Simulation summary

r²SCAN on r²SCAN+rVV10 geometries run on unsupported 6-cation-layer HfO2 (-111) slab cleaved from the monoclinic P21/c phase, clean film with 1 Be on the Hf sublattice and 1 O vacancy per cell (A = 44 Å²), Be in the center layers (remark: not checked against measurements) finished: solution energy (taking up wurtzite BeO and giving off monoclinic HfO2) = 3.172 eV per Be, absolute value of the change in the vacuum potential jump on dopant incorporation = 0.39 eV